DFT results

a-InZnO (In:Zn = 1:2), In atom (bonded to 5 O; 3.93 Å from the defect) at interstitial H (charge -1; as H on metal; nearest metals Zn at 1.6 Å, In at 1.9 Å, Zn at 2.7 Å, Zn at 2.8 Å and Zn at 2.8 Å) by DFT-r2SCAN (remark: such values missed their lab check, which had only other elements; a learned potential made the glass; the structure isn't a minimum in HSE06; usually not the lowest form at this charge; the sign means little, as η is near 1) → ¹¹⁵In quadrupole coupling C_Q (eQV_zz/h) -140 MHz, quadrupolar asymmetry 0.91